DFT (r2SCAN) predicts that hexagonal Na6CuS4 [P6_3mc, no. 186] has a net spin moment of 0.09 μB per atom. AM05 gives monoclinic Mo2Ir3Co3 [Pm, no. 6] a net spin moment of 0.08 μB per atom. hybrid DFT (HSE06) predicts that ZrIrCo4 [F-43m] (+1.5% uniaxial strain along [001]) has a net spin moment of 1.41 μB per atom. hybrid DFT (HSE06) predicts that hexagonal Cr3AlN2 [P6_3/mmc, no. 194] has a net spin moment of 1.40 μB per atom. DFT (PBEsol) predicts that rhombohedral ZnMoCl6 [R-3, no. 148] has a net spin moment of 0.25 μB per atom. DFT (r2SCAN) predicts that MgMnRu2 [R-3m] (-1.5% biaxial strain in the (0001) plane) has a net spin moment of 0.00 μB per atom. AM05 predicts that orthorhombic CoIrPt4 [Cmmm, no. 65] has a net spin moment of 0.50 μB per atom. DFT (r2SCAN) gives orthorhombic Ti2Cu3Ni [Cmmm, no. 65] (in the unit cell of Ti2Cu3Al) a net spin moment of 0.35 μB per atom. WC gives tetragonal VWFe [P4/nmm, no. 129] a net spin moment of 0.53 μB per atom. hybrid DFT (HSE06) predicts that Co3Pd5 [P4/mmm] (-1.5% biaxial strain in the (001) plane) has a net spin moment of 1.02 μB per atom. DFT (PBEsol) predicts that Gd2CN2O2 [P-3m1] (-1.6% biaxial strain in the (0001) plane) has a net spin moment of 2.00 μB per atom. TASK gives rhombohedral BaVCl6 [R-3, no. 148] (parallel (FM) spin order) a net spin moment of 0.12 μB per atom.